zinc-blende AsGa, Si_As, charge -1, no free-carrier scattering by PBEsol (partly with r2SCAN force constants) + T-matrix and Boltzmann transport (remark: the same calculation in r2SCAN missed its lab check on dopants that give free carriers; the defect's scattering is probably a little low) -> phonon thermal conductivity at 300 K and a defect density of 1 × 10¹⁷ cm⁻³ 35.9 W m-1 K-1, κph (T = 300 K, n_def = 1 × 10¹⁸ cm⁻³) 35.9 W m-1 K-1, lattice thermal conductivity at 300 K for a defect concentration of 1 × 10¹⁹ cm⁻³ 35.3 W m-1 K-1, κL at 300 K with 1 × 10²⁰ defects/cm³ 31.2 W m-1 K-1, κ_lat(300 K) at a defect concentration of 1×10²¹ cm⁻³ 18.8 W m-1 K-1
cubic diamond (C), Fe_i, neutral, 2 unpaired electrons, 1e20 defects/cm³ by PBEsol (partly with r2SCAN force constants) + T-matrix and Boltzmann transport (remark: the same calculation in r2SCAN missed its lab check; leaves out scattering by the defect's spin or reorientation; from a small supercell, whose images affect the defect strongly) -> lattice thermal conductivity κL at 300 K with the defect modeled as a massless force-constant perturbation 554 W m-1 K-1
3C-SiC (F-43m), Cl on C's site, charge +3, no free-carrier scattering, 1e20 defects/cm³ by HSE06 (partly with r2SCAN force constants) + T-matrix and Boltzmann transport (remark: the same calculation in r2SCAN missed its lab check on dopants that give free carriers; may not be converged in the phonon mesh; from a small supercell, whose images affect the defect strongly) -> κL (300 K, defect mass perturbation only) 388 W m-1 K-1
wurtzite BeO, P_Be, charge +3, no free-carrier scattering, averaged over directions by r2SCAN + T-matrix and Boltzmann transport (remark: this method missed its lab check on dopants that give free carriers; the defect's scattering is probably a little low) -> phonon thermal conductivity at 300 K and a defect density of 1 × 10¹⁷ cm⁻³ 353 W m-1 K-1, κph (T = 300 K, n_def = 1 × 10¹⁸ cm⁻³) 346 W m-1 K-1, lattice thermal conductivity at 300 K for a defect concentration of 1 × 10¹⁹ cm⁻³ 291 W m-1 K-1, κL at 300 K with 1 × 10²⁰ defects/cm³ 143 W m-1 K-1, κ_lat(300 K) at a defect concentration of 1×10²¹ cm⁻³ 52.4 W m-1 K-1
alpha-Al2O3 (R-3c), interstitial F, charge -1, no free-carrier scattering, averaged over directions by PBEsol (partly with r2SCAN force constants) + T-matrix and Boltzmann transport (remark: the same calculation in r2SCAN missed its lab check on dopants that give free carriers; the defect's scattering is probably a little low) -> phonon thermal conductivity at 300 K and a defect density of 1 × 10¹⁷ cm⁻³ 36.5 W m-1 K-1, κph (T = 300 K, n_def = 1 × 10¹⁸ cm⁻³) 36.4 W m-1 K-1, lattice thermal conductivity at 300 K for a defect concentration of 1 × 10¹⁹ cm⁻³ 35.6 W m-1 K-1, κL at 300 K with 1 × 10²⁰ defects/cm³ 30.6 W m-1 K-1, κ_lat(300 K) at a defect concentration of 1×10²¹ cm⁻³ 18.4 W m-1 K-1
β-N4Si3, vacant N lattice site, 6h N site, charge +1, no free-carrier scattering, averaged over directions by r2SCAN + T-matrix and Boltzmann transport (remark: this method missed its lab check on dopants that give free carriers; the defect's scattering is probably a little low; this method makes the pure crystal's conductivity far too high; a lower structure may have been missed; this charge state may not be the stable one) -> phonon thermal conductivity at 300 K and a defect density of 1 × 10¹⁷ cm⁻³ 204 W m-1 K-1, κph (T = 300 K, n_def = 1 × 10¹⁸ cm⁻³) 199 W m-1 K-1, lattice thermal conductivity at 300 K for a defect concentration of 1 × 10¹⁹ cm⁻³ 166 W m-1 K-1, κL at 300 K with 1 × 10²⁰ defects/cm³ 88.3 W m-1 K-1, κ_lat(300 K) at a defect concentration of 1×10²¹ cm⁻³ 33.7 W m-1 K-1
bixbyite In2O3, vacant In lattice site, C2-symmetric In site, charge -3, no free-carrier scattering by r2SCAN + T-matrix and Boltzmann transport (remark: this method missed its lab check on dopants that give free carriers; the defect's scattering is probably a little low; the change in the bonds probably reaches beyond the atoms calculated; a lower structure may have been missed; this charge state may not be the stable one) -> phonon thermal conductivity at 300 K and a defect density of 1 × 10¹⁷ cm⁻³ 13.4 W m-1 K-1, κph (T = 300 K, n_def = 1 × 10¹⁸ cm⁻³) 13.4 W m-1 K-1, lattice thermal conductivity at 300 K for a defect concentration of 1 × 10¹⁹ cm⁻³ 12.9 W m-1 K-1, κL at 300 K with 1 × 10²⁰ defects/cm³ 10.1 W m-1 K-1
wurtzite OZn (P63mc, no. 186), Al_Zn, charge +1, no free-carrier scattering, 1e20 defects/cm³ by r2SCAN + T-matrix and Boltzmann transport (remark: this method missed its lab check on dopants that give free carriers; the defect's scattering is probably a little low) -> lattice thermal conductivity perpendicular to the c axis at 300 K 38.5 W m-1 K-1, c-axis lattice thermal conductivity κL at 300 K 42.4 W m-1 K-1
GaInO4Zn (R3m, no. 160), Si_Ga, ordered model, charge +1, no free-carrier scattering, 1e20 defects/cm³, averaged over directions by r2SCAN + T-matrix and Boltzmann transport (remark: this method missed its lab check on dopants that give free carriers; the defect's scattering is probably a little low; the real, disordered material conducts heat much less well) -> phonon thermal conductivity at 300 K with mean free paths limited to 20 nm by boundary scattering 5.40 W m-1 K-1, phonon thermal conductivity at 300 K with mean free paths limited to 100 nm by boundary scattering 9.71 W m-1 K-1, phonon thermal conductivity at 300 K with mean free paths limited to 1000 nm by boundary scattering 16.6 W m-1 K-1
zinc-blende AlP, Y_Al, neutral, 1e20 defects/cm³ by r2SCAN + T-matrix and Boltzmann transport (remark: this method missed its lab check) -> phonon thermal conductivity at 300 K with mean free paths limited to 20 nm by boundary scattering 11.1 W m-1 K-1, phonon thermal conductivity at 300 K with mean free paths limited to 100 nm by boundary scattering 21.2 W m-1 K-1, phonon thermal conductivity at 300 K with mean free paths limited to 1000 nm by boundary scattering 31.5 W m-1 K-1
zinc-blende InP, vacant In lattice site, charge -3, no free-carrier scattering by PBEsol (partly with r2SCAN force constants) + T-matrix and Boltzmann transport (remark: the same calculation in r2SCAN missed its lab check on dopants that give free carriers; the defect's scattering is probably a little low; the change in the bonds probably reaches beyond the atoms calculated; from a small supercell, whose images affect the defect strongly; a lower structure may have been missed; this charge state may not be the stable one) -> phonon thermal conductivity at 300 K and a defect density of 1 × 10¹⁷ cm⁻³ 50.4 W m-1 K-1, κph (T = 300 K, n_def = 1 × 10¹⁸ cm⁻³) 45.4 W m-1 K-1, lattice thermal conductivity at 300 K for a defect concentration of 1 × 10¹⁹ cm⁻³ 29.1 W m-1 K-1, κL at 300 K with 1 × 10²⁰ defects/cm³ 12.1 W m-1 K-1
zinc-blende BP, N_P, neutral by HSE06 (partly with r2SCAN force constants) + T-matrix and Boltzmann transport (remark: the same calculation in r2SCAN missed its lab check) -> phonon thermal conductivity at 300 K and a defect density of 1 × 10¹⁷ cm⁻³ 535 W m-1 K-1, κph (T = 300 K, n_def = 1 × 10¹⁸ cm⁻³) 533 W m-1 K-1, lattice thermal conductivity at 300 K for a defect concentration of 1 × 10¹⁹ cm⁻³ 512 W m-1 K-1, κL at 300 K with 1 × 10²⁰ defects/cm³ 398 W m-1 K-1, κ_lat(300 K) at a defect concentration of 1×10²¹ cm⁻³ 200 W m-1 K-1
MgO (Fm-3m, no. 225), Cr_Mg, charge +1, 3 unpaired electrons, no free-carrier scattering by r2SCAN + T-matrix and Boltzmann transport (remark: this method missed its lab check on dopants that give free carriers; the defect's scattering is probably a little low; leaves out scattering by the defect's spin or reorientation) -> phonon thermal conductivity at 300 K and a defect density of 1 × 10¹⁷ cm⁻³ 53.8 W m-1 K-1, κph (T = 300 K, n_def = 1 × 10¹⁸ cm⁻³) 53.7 W m-1 K-1, lattice thermal conductivity at 300 K for a defect concentration of 1 × 10¹⁹ cm⁻³ 53.2 W m-1 K-1, κL at 300 K with 1 × 10²⁰ defects/cm³ 48.8 W m-1 K-1, κ_lat(300 K) at a defect concentration of 1×10²¹ cm⁻³ 32.5 W m-1 K-1
wurtzite AlN, Si_N, charge -1, no free-carrier scattering, 1e20 defects/cm³ by r2SCAN + T-matrix and Boltzmann transport (remark: this method missed its lab check on dopants that give free carriers; the defect's scattering is probably a little low; the change in the bonds probably reaches beyond the atoms calculated) -> lattice thermal conductivity perpendicular to the c axis at 300 K 147 W m-1 K-1, c-axis lattice thermal conductivity κL at 300 K 143 W m-1 K-1
c-AsB, Ge_As, charge -1, no free-carrier scattering, 1e20 defects/cm³ by r2SCAN + T-matrix and Boltzmann transport (remark: this method missed its lab check on dopants that give free carriers; the change in the bonds probably reaches beyond the atoms calculated) -> κL (300 K, defect mass perturbation only) 1380 W m-1 K-1, κ_lat at 300 K with the defect modeled as a pure force-constant perturbation 792 W m-1 K-1
m-HfO2, Ta_Hf, charge +1, no free-carrier scattering, 1e20 defects/cm³, averaged over directions by HSE06 (partly with r2SCAN force constants) + T-matrix and Boltzmann transport (remark: the same calculation in r2SCAN missed its lab check on dopants that give free carriers; the defect's scattering is probably a little low; the change in the bonds probably reaches beyond the atoms calculated; the host's anharmonic force constants fit less well than usual) -> phonon thermal conductivity at 300 K with mean free paths limited to 20 nm by boundary scattering 5.30 W m-1 K-1, phonon thermal conductivity at 300 K with mean free paths limited to 100 nm by boundary scattering 8.27 W m-1 K-1, phonon thermal conductivity at 300 K with mean free paths limited to 1000 nm by boundary scattering 11.5 W m-1 K-1
wurtzite GaN (P63mc), interstitial Si, charge +4, no free-carrier scattering, 1e20 defects/cm³, averaged over directions by PBEsol (partly with r2SCAN force constants) + T-matrix and Boltzmann transport (remark: the same calculation in r2SCAN missed its lab check on dopants that give free carriers; the defect's scattering is probably a little low) -> lattice thermal conductivity κL at 300 K with the defect modeled as a massless force-constant perturbation 78.5 W m-1 K-1
diamond cubic Si (Fd-3m), S on Si's site, charge +2, no free-carrier scattering, 1e20 defects/cm³ by PBEsol (partly with r2SCAN force constants) + T-matrix and Boltzmann transport (remark: the same calculation in r2SCAN missed its lab check on dopants that give free carriers; from a small supercell, whose images affect the defect strongly) -> κL (300 K, defect mass perturbation only) 130 W m-1 K-1, κ_lat at 300 K with the defect modeled as a pure force-constant perturbation 107 W m-1 K-1
rutile GeO2 (P42/mnm, no. 136), N_O, neutral, 1 unpaired electron, 1e20 defects/cm³, averaged over directions by HSE06 (partly with r2SCAN force constants) + T-matrix and Boltzmann transport (remark: the same calculation in r2SCAN missed its lab check; leaves out scattering by the defect's spin or reorientation) -> κL (300 K, defect mass perturbation only) 52.4 W m-1 K-1, κ_lat at 300 K with the defect modeled as a pure force-constant perturbation 51.3 W m-1 K-1
β-Ga2O3 (C2/m, no. 12), Ni_Ga, octahedral Ga site, charge -1, 2 unpaired electrons, no free-carrier scattering, 1e20 defects/cm³, averaged over directions by HSE06 (partly with r2SCAN force constants) + T-matrix and Boltzmann transport (remark: the same calculation in r2SCAN missed its lab check on dopants that give free carriers; the defect's scattering is probably a little low; leaves out scattering by the defect's spin or reorientation) -> phonon thermal conductivity at 300 K with mean free paths limited to 20 nm by boundary scattering 5.49 W m-1 K-1, phonon thermal conductivity at 300 K with mean free paths limited to 100 nm by boundary scattering 8.80 W m-1 K-1, phonon thermal conductivity at 300 K with mean free paths limited to 1000 nm by boundary scattering 13.2 W m-1 K-1
zinc-blende AsIn, Si_As, charge -1, no free-carrier scattering, 1e20 defects/cm³ by PBEsol (partly with r2SCAN force constants) + T-matrix and Boltzmann transport (remark: the same calculation in r2SCAN missed its lab check on dopants that give free carriers; the defect's scattering is probably a little low; the host's gap nearly or wholly closes in this functional) -> phonon thermal conductivity at 300 K with mean free paths limited to 20 nm by boundary scattering 2.99 W m-1 K-1, phonon thermal conductivity at 300 K with mean free paths limited to 100 nm by boundary scattering 6.21 W m-1 K-1, phonon thermal conductivity at 300 K with mean free paths limited to 1000 nm by boundary scattering 11.9 W m-1 K-1
zinc-blende AlAs, H_i, charge +1, no free-carrier scattering, 1e20 defects/cm³ by PBEsol (partly with r2SCAN force constants) + T-matrix and Boltzmann transport (remark: the same calculation in r2SCAN missed its lab check on dopants that give free carriers; the defect's scattering is probably a little low; rough, as an atom is too loosely held to be harmonic) -> lattice thermal conductivity κL at 300 K with the defect modeled as a massless force-constant perturbation 20.5 W m-1 K-1
diamond-cubic Ge (Fd-3m), Hf on Ge's site, neutral, Hf relaxed off the site, like an interstitial beside a vacancy, 1e20 defects/cm³ by HSE06 (partly with r2SCAN force constants) + T-matrix and Boltzmann transport (remark: the same calculation in r2SCAN missed its lab check; rough, as its electronic state depends on the k-points) -> phonon thermal conductivity at 300 K with mean free paths limited to 20 nm by boundary scattering 5.01 W m-1 K-1, phonon thermal conductivity at 300 K with mean free paths limited to 100 nm by boundary scattering 7.38 W m-1 K-1, phonon thermal conductivity at 300 K with mean free paths limited to 1000 nm by boundary scattering 9.48 W m-1 K-1
c-BN, Cl_N, charge +1, 1 unpaired electron, no free-carrier scattering, 1e20 defects/cm³ by HSE06 (partly with r2SCAN force constants) + T-matrix and Boltzmann transport (remark: the same calculation in r2SCAN missed its lab check on dopants that give free carriers; the defect's scattering is probably a little low; leaves out scattering by the defect's spin or reorientation) -> κ_lat at 300 K with the defect modeled as a pure force-constant perturbation 579 W m-1 K-1